Simulation summary

Calculations on PbSc2Te4 in C2/m, monoclinic with r2SCAN yield a computed least direct gap of 0.94 eV.

Calculations on cubic lanthanum sesquioxide with HSE06 yield a computed least direct gap of 5.12 eV, a density of 5.93 g/cm³ and an energy above competing phases of -484 meV/atom. Experimentally, it has a density of 5.898 g/cm³ (cubic). Experimentally, La2O3 (C-form, Ia-3) has an optical gap of 5.6 eV (film, onset of strong absorption, UV absorption edge).

Calculations on CaCoN in P42/mmc, tetragonal with HSE06 yield a computed least direct gap of 0.74 eV.

Calculations on ordered CdTe0.75Se0.25 in P-43m, cubic with HSE06 yield a computed least direct gap of 1.44 eV.

With HSEsol, we obtain for Ag2CuTaTe4 in P-42m, tetragonal a computed least direct gap of 2.25 eV, a computed band gap with spin-orbit coupling of 1.68 eV, a density of 6.73 g/cm³ and an energy above competing phases of -2 meV/atom.

Calculations on CaZnTeS in R3m, rhombohedral with HSE06 yield a computed least direct gap of 2.58 eV and a computed band gap with spin-orbit coupling of 2.29 eV.

With HSE06, we obtain for Rb2Pt(CN)4 (rubidium platinocyanide) in Imma, orthorhombic a computed least direct gap of 3.82 eV, a computed band gap with spin-orbit coupling of 3.59 eV, a density of 3.20 g/cm³ and an energy above competing phases of -25 meV/atom.

Calculations on Mn2CrSbO6 in P21/c, monoclinic with r2SCAN+U yield a computed least direct gap of 2.56 eV.

Calculations on La3Ga5SnO14 in P321, trigonal with r2SCANh yield a computed least direct gap of 5.13 eV, a density of 6.04 g/cm³ and an energy above competing phases of -4 meV/atom. In experiments on it, the band gap is 4.6 eV (langasite family).

Calculations on α-GaAsO4 in P3121 with HSE06 yield a computed least direct gap of 5.54 eV, a computed band gap with spin-orbit coupling of 5.44 eV, a density of 4.03 g/cm³ and an energy above competing phases of -87 meV/atom. Measurements on it find a density of 4.2 g/cm³ (hexagonal).

With HSE06, we obtain for Ba3(BO3)As in P63/mmc, hexagonal a computed least direct gap of 2.46 eV.

With HSE06, we obtain for CuPS in Pnma, orthorhombic a computed least direct gap of 0.74 eV.

Calculations on Sc2In4O9 in P-3c1 with HSE06 yield a computed least direct gap of 4.19 eV and a computed band gap with spin-orbit coupling of 4.06 eV.

With HSE06, we obtain for CsDyZnTe3 in Cmcm, orthorhombic (remark: 4f levels left out) a computed least direct gap of 2.13 eV. Experiment gives CsDyZnTe3 (Cmcm) a band gap of 2.12 eV (approximate value).

With HSE06, we obtain for TlAgCdTe3 in Cm, monoclinic a computed least direct gap of 0.27 eV and a computed band gap with spin-orbit coupling of 0.08 eV.

Calculations on YNbNi2Sn2 in R3m, rhombohedral with HSE06 yield a computed least direct gap of 1.20 eV.